Computed values

| Compound | Symmetry | Method | Volume [Å^3/atom] |
|---|---|---|---|
| MgCu$_{2}$S$_{2}$Se | P3m1 | PET-OMAD-S (machine-learned potential) | 19.4 |